Within DFT (r2SCAN), Zr₇₅Ni₂₅ amorphous alloy (at.%) (remark: a learned potential made the glass; this method failed its lab check) is found to have a thermal conductivity at 600 K of 10.2 W m⁻¹ K⁻¹.